optB86b-vdW on r²SCAN geometries predicts that substitutional Mn on the Ti site in tetragonal titanium trialuminide (TiAl$_3$) (No. 139) has a μ(Mn) of 2.12 Bohr magnetons.

DFT-r2SCAN predicts that Ru-site Mn at the energy barrier top for 1/3[1$\bar{1}$00] shear on (0001) in hexagonal ruthenium (Ru) (No. 194) (remark: this method probably overstates the magnetism) has a μ(Mn) at the nearest site to the fault plane of 3.41 Bohr magnetons and a local magnetic moment on Mn in the bulk-like region away from the fault of 3.09 Bohr magnetons.

PBEsol on r²SCAN geometries predicts that substitutional Mn on the Al site in tetragonal AlTiN$_2$ (No. 141) (alloy with ordered site occupancies) has a μ(Mn) of 2.69 Bohr magnetons.

r²SCAN (VASP) predicts that manganese replacing gallium at the intrinsic stacking fault on the (111) plane in cubic gallium arsenide (GaAs) (No. 216) (charge state -1) has a μ(Mn) at the nearest site to the fault plane of 4.23 Bohr magnetons and a local magnetic moment on Mn in the bulk-like region away from the fault of 4.22 Bohr magnetons.

DFT-r2SCAN predicts that Mn substituting for In at the (110) antiphase boundary in cubic indium phosphide (InP) (No. 216) (translated along the interface relative to the ideal geometry, total charge -1) has a μ(Mn) at the nearest site to the fault plane of 4.34 Bohr magnetons and a local magnetic moment on Mn in the bulk-like region away from the fault of 4.36 Bohr magnetons.

DFT-r2SCAN predicts that manganese replacing gallium at the intrinsic stacking fault on the (111) plane in cubic gallium nitride (GaN) (No. 216) (charge state -1) has a μ(Mn) at the nearest site to the fault plane of 4.31 Bohr magnetons and a local magnetic moment on Mn in the bulk-like region away from the fault of 4.28 Bohr magnetons.

DFT-PBEsol predicts that the solute element Mn at the (111)-oriented free surface of cubic copper (Cu) (No. 225) (unreconstructed (332) vicinal face, close-packed B ledges with triangular microfacets, 11.7 Å terraces, Mn(ad) in an hcp hollow on the terrace, one per 7.6 Å of ledge) has a μ(Mn) of 4.2 Bohr magnetons.

DFT-r2SCAN predicts that Mn substituting for Rh at the (110) antiphase boundary in cubic rhodium aluminide (RhAl) (No. 221) (1/2[1$\bar{1}$1] translation, with the structure then moved off ideal parallel to the fault plane) has a μ(Mn) at the nearest site to the fault plane of 3.60 Bohr magnetons and a local magnetic moment on Mn in the bulk-like region away from the fault of 2.71 Bohr magnetons.

DFT-r2SCAN predicts that manganese replacing aluminum at the intrinsic stacking fault on the (111) plane in cubic aluminum nitride (AlN) (No. 216) (charge state -1) has a μ(Mn) at the nearest site to the fault plane of 4.24 Bohr magnetons and a local magnetic moment on Mn in the bulk-like region away from the fault of 4.19 Bohr magnetons.

RPBE on r²SCAN geometries gives interstitial Mn diffusion in cubic hafnium nitride (HfN) (No. 225) a magnetic moment of Mn at the transition state of 1.16 Bohr magnetons.

RPBE on r²SCAN geometries gives Mn migration by the vacancy mechanism in Al3Sc (Pm-3m) (on Al's site, paired with a vacancy of Al) a m_Mn, lowest-energy state of 3.07 Bohr magnetons.

DFT-r2SCAN predicts that Mn on Ga's site at the coherent twin boundary on (111) in GaSb (F-43m) (a rotation twin, charge -1) has a μ(Mn) at the nearest site to the fault plane of 4.42 Bohr magnetons and a local magnetic moment on Mn in the bulk-like region away from the fault of 4.41 Bohr magnetons.

DFT-r2SCAN predicts that Mn migration by the vacancy mechanism in CuAl2 (I4/mcm) (on Al's site, paired with a vacancy of Al) has a magnetic moment of Mn at the transition state of 3.90 Bohr magnetons, a relaxation volume at the saddle point of -1.4 Å3, a minimum Mn-Cu distance at the transition state of 2.60 angstrom and a minimum Mn-Al distance at the transition state of 2.71 angstrom.

DFT-r2SCAN predicts that manganese on a niobium site at a coherent twin boundary (CTB) on (112) in cubic niobium (Nb) (No. 229) (after shear displacement parallel to the boundary plane, starting from the ideal structure) has a μ(Mn) at the nearest site to the fault plane of 3.38 Bohr magnetons and a local magnetic moment on Mn in the bulk-like region away from the fault of 3.34 Bohr magnetons.

DFT-r2SCAN predicts that W-site Mn at the energy barrier top for 1/2[11$\bar{1}$] shear on (112) in cubic tungsten (W) (No. 229) has a μ(Mn) at the nearest site to the fault plane of 3.20 Bohr magnetons and a local magnetic moment on Mn in the bulk-like region away from the fault of 3.11 Bohr magnetons.

optB86b-vdW on r²SCAN geometries gives interstitial Mn diffusion in cubic tungsten mononitride (WN) (No. 221) a magnetic moment of Mn at the transition state of 0.99 Bohr magnetons.

RPBE on r²SCAN geometries gives vacancy-mediated Mn diffusion in tetragonal dititanium nitride (Ti$_2$N) (No. 136) (occupying the Ti lattice site, associated with a missing Ti atom) a m_Mn, lowest-energy state of 2.33 Bohr magnetons.

DFT-PBEsol gives the solute Mn on the (110) surface of Mo (Im-3m) (unreconstructed, with the step along [1-11], on the vicinal (5 4 -1) surface with terraces 11.5 Å wide, one Mn per 8.1 Å of step, with Mn in place of a top-layer Mo atom in the terrace's middle) a μ(Mn) of 2.7 Bohr magnetons.

DFT-r2SCAN predicts that Ta-site Mn at the energy barrier top for 1/2[1$\bar{1}$1] shear on (110) in cubic tantalum (Ta) (No. 229) has a μ(Mn) at the nearest site to the fault plane of 3.11 Bohr magnetons and a local magnetic moment on Mn in the bulk-like region away from the fault of 3.14 Bohr magnetons.

DFT-r2SCAN gives Mn on Al's site at the antiphase boundary on (110) in AlAs (F-43m) (after sliding sideways from the ideal structure, charge -1) a μ(Mn) at the nearest site to the fault plane of 4.34 Bohr magnetons and a local magnetic moment on Mn in the bulk-like region away from the fault of 4.39 Bohr magnetons.

DFT-r2SCAN predicts that Mn on Ag's site at the coherent twin boundary on (111) in Ag (Fm-3m) has a μ(Mn) at the nearest site to the fault plane of 4.38 Bohr magnetons and a local magnetic moment on Mn in the bulk-like region away from the fault of 4.37 Bohr magnetons.

DFT-r2SCAN gives manganese replacing aluminum at the intrinsic stacking fault on the (111) plane in cubic aluminum phosphide (AlP) (No. 216) (charge state -1) a μ(Mn) at the nearest site to the fault plane of 4.32 Bohr magnetons and a local magnetic moment on Mn in the bulk-like region away from the fault of 4.30 Bohr magnetons.

optB86b-vdW on r²SCAN geometries predicts that vacancy-mediated Mn diffusion in trigonal ditantalum nitride (Ta$_2$N) (No. 162) (occupying the Ta lattice site, associated with a missing Ta atom) has a magnetic moment of Mn at the transition state of 1.44 Bohr magnetons.